Simulation summary

Crystal & Theory & Result \\
\hline
homogeneous gas-phase protolytic reaction between TaBr3Cl2 and HCl producing TaBr2Cl3 and HBr & ωB97X-D3(BJ) & d(Ta-Br) for the reacting bond of reactant 1 2.41 Å; Mayer bond order of the first reactant's reacting tantalum–bromine bond 1.22; Ta partial charge in the first reactant (Hirshfeld scheme) 0.52 e; reacting H-Cl bond distance in reactant 2 1.28 Å; MBO of the reacting H–Cl bond in reactant 2 0.99 \\
gas-phase ligand-exchange reaction TaF5 + BBr3 → TaBrF4 + BBr2F & ωB97X-D3(BJ) & d(Ta–Br) of the new bond in the first product 2.41 Å; Mayer bond order between the newly bonded Ta and Br atoms in the first product 1.18; net atomic charge of Ta in the first product by Hirshfeld partitioning 0.90 e; r_B–F (new bond in product 2) 1.31 Å; second-product Mayer bond order for the newly created B–F bond 1.29; net charge on B in the second product from Hirshfeld population analysis 0.20 e \\